Simulation summary

Within r²SCAN on r²SCAN+rVV10 geometries, an unsupported (001) nanosheet comprising 6 cationic layers of m-Hf0.5Zr0.5O2 (P21/c) (Hf and Zr in alternate planes, 2×1 cell, bare, doped with 2 N for O and 1 O vacancy per 53 Å² cell, dopants in the second cation layer at the face with the lower vacuum level before doping) (remark: not checked against measurements) is found to have an E_sol (NH3 in, H2O out) of 3.189 eV per N and a doping-induced change in the vacuum-level step (face with the higher undoped vacuum level minus face with the lower) of -0.15 eV.